DFT results

one-shot HSE06 on r2SCAN+rVV10 orbitals and geometries predicts that a free-standing (101) film of 6 cation layers cut from tetragonal (P42/nmc) Hf0.5Zr0.5O2 (indexed on a 3.6 × 3.6 × 5.2 Å cell, Hf and Zr in alternate planes, bare, doped with 1 N for O and 1 F for O per 45 Å² cell, dopants in the middle layers) (remark: not checked against measurements; the doped film is only metastable) has a N doping energy relative to HF and NH<sub>3</sub> as reactants and H<sub>2</sub>O as product of 1.794 eV per N.

LDA on r2SCAN+rVV10 geometries predicts that a freestanding (111)-oriented HfO<sub>2</sub> thin film 6 cation layers thick, cut from the ferroelectric orthorhombic Pca2_1 phase (polar axis c, with 1 × (OH⁻ added on the positive face and H⁺ added on the negative face), doped with 2 N for O and 1 O vacancy per 45 Å² cell, dopants in the outermost cation layer at the polarization's positive face) (remark: not checked against measurements; includes a lasting rearrangement of the host) has an energy to dissolve nitrogen, consuming NH<sub>3</sub> and producing H<sub>2</sub>O of 2.135 eV per N.

PBEsol on r2SCAN+rVV10 geometries predicts that a free-standing (0001) film of 6 cation layers cut from hexagonal (P-3m1) La2O3 (indexed on a 3.9 × 3.9 × 6.1 Å cell, 2×2 cell, bare, doped with 2 N for O and 1 O vacancy per 53 Å² cell, dopants in the middle layers) (remark: not checked against measurements) has an energy to dissolve nitrogen, consuming NH<sub>3</sub> and producing H<sub>2</sub>O of 3.626 eV per N and a doping-induced change in vacuum-level offset (absolute value) of 0.40 eV.